Calculated properties

With r²SCAN+D4, we obtain for C8N4S8 in P-1 a mean atomic volume of 18.3 Å³/atom.

With HSEsol, we obtain for Cu2PdCl4 in C2/m (without spin polarization) a mean atomic volume of 23.0 Å³/atom.

With r²SCAN+U, we obtain for Li3Ni3FeO8 in C2/m a mean atomic volume of 9.1 Å³/atom.

With r²SCAN+rVV10, we obtain for KTiS2 in R-3m a mean atomic volume of 20.6 Å³/atom.